Computed values

HSE12 gives the (110) surface plane of ordered LaIn0.5Ga0.5 (space group Fm-3m) (10.8 Å film) a mean density of states in a window of roughly ±0.2 eV centred on E_F of 0.456 states/eV per atom. AM05 gives the (110) surface plane of intermetallic Sc3Rh2Pt (space group P4/mmm) (9.1 Å film) (remark: doubtful) a mean density of states in a window of roughly ±0.2 eV centred on E_F of 0.550 states/eV per atom. r²SCAN gives the (100) surface plane of intermetallic MgZr2In (space group I4/mmm) (4.4 Å film) a mean density of states in a window of roughly ±0.2 eV centred on E_F of 1.517 states/eV per atom. PBEsol predicts that the (010) surface plane of intermetallic BaZnIn (space group C2/m) (7.5 Å film) has a mean density of states in a window of roughly ±0.2 eV centred on E_F of 0.794 states/eV per atom. LDA predicts that the (001) surface plane of intermetallic Zr2NiCu (space group P2_1/m) (11.9 Å film) has a mean density of states in a window of roughly ±0.2 eV centred on E_F of 1.047 states/eV per atom. r2SCAN+SOC predicts that the (101) surface plane of intermetallic MgTi2Pt2 (space group P4/mbm) (9.6 Å film) (remark: doubtful: the cells may differ in a second way, such as a distortion that only some of them made, so their differences needn't come from the stated change) has a mean density of states in a window of roughly ±0.2 eV centred on E_F of 0.804 states/eV per atom. WC predicts that the (111) surface of Y6In2N (space group Fm-3m) (22.1 Å film) has a mean density of states in a window of roughly ±0.2 eV centred on E_F of 0.882 states/eV per atom. EV93 gives SrCu2Sn (space group P63/mmc) a mean density of states in a window of roughly ±0.2 eV centred on E_F of 0.360 states/eV per atom. LDA gives the (001) surface of NiHfAs2 (space group Pnma) (19.4 Å film) a mean density of states in a window of roughly ±0.2 eV centred on E_F of 0.566 states/eV per atom. r²SCAN gives the (110) surface plane of intermetallic Pt2Ni3 (space group I4/mmm) (7.6 Å film) a mean density of states in a window of roughly ±0.2 eV centred on E_F of 1.067 states/eV per atom, a DOS spin polarization near E_F of -54.78 % and a maximum atom-resolved spin moment of 1.033 μB. HSE06 predicts that NiAuSnBi (space group P3m1) has a mean density of states in a window of roughly ±0.2 eV centred on E_F of 0.359 states/eV per atom and a mean carrier speed at the Fermi energy of 9.669 10⁵ m/s. r²SCAN gives intermetallic Fe4Pt2Pd2Ni (space group C2/m) a mean density of states in a window of roughly ±0.2 eV centred on E_F of 0.616 states/eV per atom, a DOS spin polarization near E_F of -58.03 % and a maximum atom-resolved spin moment of 3.260 μB. PBEsol gives the lanthanum rhodium phosphide LaRhP (space group P6_3/mmc) a mean density of states in a window of roughly ±0.2 eV centred on E_F of 0.887 states/eV per atom. PBEsol predicts that the (11-20) surface of LaPt4CuGa2 (space group R-3m) (6.4 Å film) has a mean density of states in a window of roughly ±0.2 eV centred on E_F of 0.536 states/eV per atom. r²SCAN gives the (100) surface plane of barium magnesium silicide BaMg2Si2 (space group I4/mmm) (9.2 Å film) a mean density of states in a window of roughly ±0.2 eV centred on E_F of 0.304 states/eV per atom. TASK predicts that the (101) surface plane of intermetallic Sc5Zn4Al (space group P4/mmm) (13.0 Å film) has a mean density of states in a window of roughly ±0.2 eV centred on E_F of 0.676 states/eV per atom. r²SCAN predicts that the (100) surface of LaCo2Ga5 (space group Immm) (9.9 Å film) has a mean density of states in a window of roughly ±0.2 eV centred on E_F of 0.610 states/eV per atom. TM gives the (10-10) surface plane of hafnium nickel germanide HfNiGe (space group P6_3mc) (10.6 Å film) a mean density of states in a window of roughly ±0.2 eV centred on E_F of 0.633 states/eV per atom. HISS predicts that the (100) surface plane of intermetallic RhCu5 (space group Cmmm) (5.5 Å film) has a mean density of states in a window of roughly ±0.2 eV centred on E_F of 0.303 states/eV per atom. HSE06 gives the (100) surface of MgNb2Ir2 (space group P4/mbm) (15.3 Å film) a mean density of states in a window of roughly ±0.2 eV centred on E_F of 0.598 states/eV per atom. PBEsol gives the (010) surface plane of lanthanum nickel germanide La3Ni2Ge2 (space group Immm) (8.6 Å film) a mean density of states in a window of roughly ±0.2 eV centred on E_F of 0.813 states/eV per atom. PBEsol predicts that titanium aluminide (TiAl) (space group Pmma) has a mean density of states in a window of roughly ±0.2 eV centred on E_F of 1.063 states/eV per atom. PBEsol gives intermetallic In4Sn5 (space group C2/m) a mean density of states in a window of roughly ±0.2 eV centred on E_F of 0.478 states/eV per atom. LDA predicts that the (110) surface of Ni4CuAl3 (space group P4/mmm) (10.2 Å film) has a mean density of states in a window of roughly ±0.2 eV centred on E_F of 0.533 states/eV per atom.